When In<sub>4</sub>Se<sub>3</sub>S [R3m] ((0001) in-plane biaxial strain of +1%) is calculated with r2SCAN+D3(BJ) (remark: without LO-TO splitting), the top zone-centre optical mode is 260 cm-1. We ran PBEsol+SOC on TiNi<sub>3</sub>Al<sub>2</sub> [P4/mmm] and found that its electronic density of states near the Fermi level (within about 0.2 eV) is 0.822 states/eV per atom. When Si<sub>4</sub>GeSn<sub>3</sub> [Pmm2] is calculated with r2SCAN meta-GGA, the first-shell Si bond distance (max.) is 2.587 Å. When Cu<sub>3</sub>MoAs<sub>2</sub> [P-4m2] is calculated with DFT-LDA, the electronic density of states near the Fermi level (within about 0.2 eV) is 0.321 states/eV per atom.